First-principles data

formula, space group, case, method, γ_surf [J/m2]
hexagonal PrRh6P4, P-6, (11-21) facet, r²SCAN, 1.45